Calculated properties

Calculations on Ta3SiC [Cmcm] with HISS yield a computed energy gap of 0.00 eV.
With r2SCAN+D3(BJ), we obtain for monoclinic benzene (C6H6) a unit cell dimension a of 5.543 Å, a lattice parameter b of 5.496 Å, a cell length c of 7.710 Å, a crystallographic density Dx of 1.181 g cm⁻³, a mean nearest-neighbour (NN) spacing of 1.083 Å and a conventional-cell β of 110.7 deg.
Calculations on ordered In0.25Al0.75Sb0.5As0.5 [No. 160] (-2.25% biaxial strain in the (0001) plane) with hybrid DFT (HSE06) yield an atomic volume of 26.4 Å³ per atom.
With hybrid DFT (HSE06), we obtain for Ni2Fe3Mn2 [No. 107] (-3% biaxial strain in the (110) plane, other dimensions held) a magnetization M of 1.90 μ_B/atom.
Calculations on Fe3Cu4 [R3] (+4.5% biaxial strain in the (10-10) plane) with HSE12 yield a computed energy gap of 0.00 eV.
Calculations on CrW4Nb5 [No. 123] with DFT (r2SCAN) yield an E_f of 0.02 eV per atom.
Calculations on NbTiHf4N6 [No. 156] with PET-OMat-S (machine-learned potential) yield an atomic volume of 11.2 Å³ per atom.
With DFT (r2SCAN), we obtain for Pb2YNbO6 [C2/m] (+0.8% biaxial strain in the (001) plane) an E(ε) − E(0) of 1.116 meV per atom and an average of the two in-plane principal stresses (tension taken as positive) of 1.629 GPa.